formula & symmetry & functional & formation energy [eV/atom] \\
\hline
orthorhombic Nb₂TiZrB₈ & #65 & DFT (PBE) & -0.88 \\